Computed values

Formula, Symmetry, Case, Method, Remark, Isotropic ¹¹B hyperfine coupling a [MHz], Axial ¹¹B hyperfine coupling b (A∥ = a + 2b) [MHz], Quadrupole coupling eQVzz/h of ¹¹B [MHz], Net spin on the atom (in its Voronoi cell) [electrons]
BN, F-43m, "S on N's site next to a vacancy of N, charge +1, spin 1/2, about Cs symmetry, nucleus: B with 3 N at 1.50 to 1.55 Å, with the most spin, mean of 2 alike", PBEsol on HSE06 geometries, "a lower, rearranged state exists", 86.1, 15.7, 1.58, 0.224